Bi2W2O9 (Pbcn, orthorhombic) by PBEsol, on the structure from r2SCANh -> electronic dielectric constant calculated with PBEsol 6.03
Sr2Mn2O5 (Pbam) by PBEsol, on the structure from r2SCAN -> electronic dielectric constant calculated with PBEsol 8.69
CaMg2N2 (P-3m1) by PBEsol, on the structure from r2SCAN -> electronic dielectric constant calculated with PBEsol 5.81
Gd2HgO4 (C2/m, monoclinic) by PBEsol, on the structure from r2SCAN+U -> electronic dielectric constant calculated with PBEsol 5.05
ZnHfN2 (P3m1, trigonal) by PBEsol, on the structure from r2SCANh -> electronic dielectric constant calculated with PBEsol 8.40
perovskite GdScO3 by PBEsol, on the structure from r2SCAN -> electronic dielectric constant calculated with PBEsol 5.06